First-principles data

ordered CuTe0.5Se0.5 (space group No. 156) was studied in DFT-LDA, where its formation energy per atom equals -0.04 eV per atom.
SrAl2Ga2 (space group P-3m1) was studied in RPBE, where its formation energy per atom equals -0.21 eV per atom.
Sn3Si (space group P-4m2) (-1.5% biaxial strain in the (100) plane) was studied in PBE0, where its calculated lowest direct band-gap energy E_dir equals 0.548 eV.
Within DFT-LDA, tungsten molybdenum titanium selenide (WMo2TiSe8) (space group No. 187) (remark: doubtful: it includes the strain energy of another functional's geometry) is found to have a formation energy per atom of -0.76 eV per atom.
Sn2CGe (space group No. 115) (under 1.5 GPa) was studied in r2SCAN meta-GGA, where its cell volume per atom equals 21.5 Å³ per atom.
Within DFT (PBEsol), intermetallic Fe9PtNi2 (space group No. 123) (under 15 GPa) is found to have a ΔV/V_0 of -6.417 %.
lanthanum yttrium oxide (La5YO9) (space group No. 156) ((11-20) plane strained biaxially by +1.5%, remaining dimensions unchanged) was studied in MACE-MPA-0 (machine-learned potential), where its total energy per atom referenced to zero strain equals 4.936 meV/atom and its mean in-plane stress (negative in compression) equals 3.188 GPa.
WNbC2 (space group R-3m) was studied in DFT (PBE), where its crystal density equals 11.47 g/cm3, its mean NN distance equals 2.199 angstrom, its unit cell dimension a equals 3.134 angstrom, its lattice parameter c equals 30.71 angstrom and its mean W-site bond distance (CN = 6) equals 2.193 angstrom.